First-principles data

Within r²SCAN, tetragonal ordered CdSn₀.₅Si₀.₅N₂ (I4̄, no. 82) (lattice fixed to that of Zn₂SnSiN₄) is found to have a minimum optical phonon frequency ω_min at the Γ point (imaginary modes negative) of 90.37 1/cm, an average high-frequency dielectric constant of 5.697 and a n_avg (long-wavelength limit, mean over directions) of 2.387.